Computed values

Calculations on Rh<sub>5</sub>WTi<sub>6</sub> (Cmmm, No. 65) with r²SCAN yield a permittivity at 633 nm (ε1) of 5.6 and a permittivity at 633 nm (ε2) of 30.

With r²SCAN, we obtain for PdLa<sub>2</sub>Ge (P2<sub>1</sub>/m, No. 11) a permittivity at 633 nm (ε1) of 2.1 and a permittivity at 633 nm (ε2) of 17.

With r²SCAN, we obtain for Pt<sub>2</sub>PdW (P4/mmm, No. 123) a permittivity at 633 nm (ε1) of -4.2 and a permittivity at 633 nm (ε2) of 28.

With r²SCAN, we obtain for CePd2Si2 (I4/mmm) a permittivity at 633 nm (ε1) of -7.6 and a permittivity at 633 nm (ε2) of 14.

Calculations on Ga<sub>2</sub>Rh<sub>3</sub>Mg<sub>3</sub> (Immm, No. 71) with r²SCAN yield a permittivity at 633 nm (ε1) of -3.1 and a permittivity at 633 nm (ε2) of 18.

With r²SCAN, we obtain for Na<sub>3</sub>BaO<sub>8</sub> (I4/mmm, No. 139) a permittivity at 633 nm (ε1) of 0.90 and a permittivity at 633 nm (ε2) of 0.03.

Calculations on Cu<sub>3</sub>TlTe<sub>3</sub> (R-3, No. 148) with r²SCAN+rVV10 yield a permittivity at 633 nm (ε1) of 2.7 and a permittivity at 633 nm (ε2) of 3.1.

With r²SCAN, we obtain for Ni<sub>8</sub>Sc<sub>3</sub>Ge (R3m, No. 160) a permittivity at 633 nm (ε1) of -4.9 and a permittivity at 633 nm (ε2) of 23.

With r²SCAN, we obtain for GaFe<sub>5</sub> (Cmmm, No. 65) a permittivity at 633 nm (ε1) of -3.2 and a permittivity at 633 nm (ε2) of 17.

Calculations on D023-Ga<sub>3</sub>Zr (I4/mmm, No. 139) with r²SCAN yield a permittivity at 633 nm (ε1) of 12 and a permittivity at 633 nm (ε2) of 37.

Calculations on BiSr<sub>4</sub>Te<sub>3</sub> (Pm-3m, No. 221) with r²SCAN+rVV10 yield a permittivity at 633 nm (ε1) of 4.3 and a permittivity at 633 nm (ε2) of 0.55.

With r²SCAN, we obtain for Al<sub>8</sub>Au<sub>5</sub>Y<sub>2</sub>Si<sub>2</sub> (Cmmm, No. 65) a permittivity at 633 nm (ε1) of -5.0 and a permittivity at 633 nm (ε2) of 9.4.

With r²SCAN, we obtain for ZnAu<sub>5</sub>Sc<sub>4</sub> (P4/mmm, No. 123) a permittivity at 633 nm (ε1) of -2.1 and a permittivity at 633 nm (ε2) of 11.

Calculations on Ga<sub>12</sub>Zn<sub>6</sub>Ag (R-3, No. 148) with r²SCAN yield a permittivity at 633 nm (ε1) of -36 and a permittivity at 633 nm (ε2) of 32.

With r²SCAN, we obtain for Au<sub>2</sub>RuLa<sub>3</sub> (Cmmm, No. 65) a permittivity at 633 nm (ε1) of -2.3 and a permittivity at 633 nm (ε2) of 22.

Calculations on InSnSbSe (R3m) with r²SCAN+rVV10 yield a permittivity at 633 nm (ε1) of 21 and a permittivity at 633 nm (ε2) of 8.9.